First-principles data

Crystal	Symmetry	System	Theory	Remark	Result	experiment
Cs2K2OI2	I4/mmm, no. 139	-	HSE06	doubtful: two programs disagree under PBEsol	lattice parameter c 18.95 angstrom	-
ordered Cd0.25Mg0.75O	R-3m, no. 166	-	PBEsol	doubtful	lattice parameter c 30.43 angstrom	-
CaMgPH	R-3m	+1% biaxial strain in the (11-20) plane	HSE06	-	lattice parameter c 29.45 angstrom; volumetric mass density 2.126 g/cc; mean distance to the closest neighbouring atom 2.270 angstrom; minimum first-shell distance around P 2.519 angstrom; longest P–neighbour distance in the first coordination sphere 2.528 angstrom; (11-20) out-of-plane strain -0.543 %	-
SrVNO2	Ima2	-	r2SCAN	doubtful	lattice parameter c 8.235 angstrom	-
Sb2Se3	Fdd2, no. 43	-	HSE06	doubtful: two programs disagree under PBEsol	lattice parameter c 7.577 angstrom	-
LiCuInAlTe4	I-4, no. 82	+3% uniaxial strain along [110]	r2SCAN	-	lattice parameter c 12.30 angstrom; volumetric mass density 4.930 g/cc; mean distance to the closest neighbouring atom 2.661 angstrom; minimum first-shell distance around Cu 2.608 angstrom; longest Cu–neighbour distance in the first coordination sphere 2.643 angstrom; ⟨ε_⊥⟩ -0.822 %	-
Cd2SiS4	I-42m	+2% uniaxial strain along [100]	r2SCAN	-	lattice parameter c 9.576 angstrom; volumetric mass density 3.630 g/cc; mean distance to the closest neighbouring atom 2.249 angstrom; minimum first-shell distance around Si 2.130 angstrom; longest Si–neighbour distance in the first coordination sphere 2.130 angstrom; ⟨ε_⊥⟩ -0.706 %	-
K3InI4	I4/mmm, no. 139	+3% uniaxial strain along [100]	r2SCAN	-	lattice parameter c 14.11 angstrom; volumetric mass density 3.401 g/cc; mean distance to the closest neighbouring atom 3.517 angstrom; minimum first-shell distance around In 3.513 angstrom; longest In–neighbour distance in the first coordination sphere 3.636 angstrom; ⟨ε_⊥⟩ -0.297 %	-
ZrTe2	R-3m	-2.4% uniaxial strain along [11-20]	r2SCAN+D3(BJ)	-	lattice parameter c 21.01 angstrom; volumetric mass density 6.091 g/cc; mean distance to the closest neighbouring atom 2.892 angstrom; minimum first-shell distance around Te 2.892 angstrom; longest Te–neighbour distance in the first coordination sphere 2.909 angstrom; ⟨ε_⊥⟩ 0.457 %	unstrained ZrTe2 (P-3m1): density = 6.38 g/cm³
TiPtNiZn	I-4m2, no. 119	-1.5% uniaxial strain along [100]	r2SCAN	-	lattice parameter c 7.315 angstrom; volumetric mass density 11.30 g/cc; mean distance to the closest neighbouring atom 2.629 angstrom; minimum first-shell distance around Pt 2.643 angstrom; longest Pt–neighbour distance in the first coordination sphere 2.716 angstrom; ⟨ε_⊥⟩ 0.655 %	-
ordered Sc0.25Ga0.5Al0.25N	P-42m, no. 111	-1.6% biaxial strain in the (100) plane	r2SCAN	-	lattice parameter c 4.452 angstrom; volumetric mass density 4.723 g/cc; mean distance to the closest neighbouring atom 1.934 angstrom; minimum first-shell distance around Al 1.897 angstrom; longest Al–neighbour distance in the first coordination sphere 1.897 angstrom; (100) out-of-plane strain 1.850 %	-
Ru3RhSn8	P422, no. 89	+2% biaxial strain in the (100) plane	PBEsol	-	lattice parameter c 5.807 angstrom; volumetric mass density 9.499 g/cc; mean distance to the closest neighbouring atom 2.780 angstrom; minimum first-shell distance around Sn 2.770 angstrom; longest Sn–neighbour distance in the first coordination sphere 3.628 angstrom; (100) out-of-plane strain -1.448 %	-